BiScO3 (space group R3c) | HSE | theoretical minimum vertical band gap: 4.357 eV
Ba2ZnO3 (space group C2/c, no. 15) | r²SCAN | theoretical minimum vertical band gap: 3.453 eV